Simulation summary

| Compound | Space group | Theory | Result |
|---|---|---|---|
| IrSnZr | P-62m | DFT-r2SCAN | minimum Ir–Sn interatomic distance 2.70 angstrom; minimum Zr–Ir interatomic distance 2.89 angstrom |
| KCuPaS4 | P21/m | DFT-r2SCAN | mean Bader charge on potassium atoms 0.84 e; mean Bader charge on copper atoms 0.51 e; mean Bader charge on protactinium atoms 2.31 e; mean Bader charge on sulfur atoms -0.92 e |